First-principles data

- CoAuS2 [R-3m], (01-12) surface, ending in S over CoAu: DFT-r2SCAN isotropic part of the surface stress tensor (positive for tension) 0.3 N/m
- φ-Mn3Al10, (0001) surface, outermost layer Al, subsurface 3 Al: DFT-r2SCAN E_vac − E_F 4.3 eV
- 4H-SiC, As incorporated on the Si sublattice adjacent to a N interstitial (As_Si–N_i): DFT-HSE06 (remark: N_i can rearrange into a lower defect) binding energy of the complex (positive if bound) for As_Si^{•} + N_i^{•} → (As_Si-N_i)^{••} -0.59 eV, binding energy of the complex (positive if bound) for As_Si^{•} + N_i^{×} → (As_Si-N_i)^{•} 0.12 eV, binding energy of the complex (positive if bound) for As_Si^{•} + N_i′ → (As_Si-N_i)^{×} 0.52 eV
- MgCdGe2As4 [No. 82]: r2SCAN+rVV10 d_NN(Ge–As) 2.43 angstrom, d_NN(Mg–As) 2.60 angstrom, d_NN(Cd–As) 2.64 angstrom